Calculations on triclinic C4Br4S3 (space group P-1) (under 3 GPa pressure) with GLLB-SC yield a hole mass (harmonic mean over directions) of 2.842 m_e.

Calculations on Tl2Al3P3S3 (space group Pmm2) with PBEsol yield a hole mass (harmonic mean over directions) of 0.721 m_e.

Calculations on orthorhombic ordered Mg0.4Cd0.6S0.6Se0.4 (space group Imm2) (-0.5% strain applied along the [001] axis) with PBEsol yield a hole mass (harmonic mean over directions) of 0.431 m_e, an energy relative to the unstrained cell of 0.061 meV/atom and a uniaxial stress, positive in tension of -0.115 GPa.

With TASK, we obtain for tetragonal Cs2AuH5 (space group I4mm) (remark: doubtful) a hole mass (harmonic mean over directions) of 2.120 m_e.